{"compound": "Rb2H4AsPO8", "space_group": "C2", "method": "r²SCAN", "mean distance d_avg of the 8 nearest atoms from the Rb site [Å]": 3.004}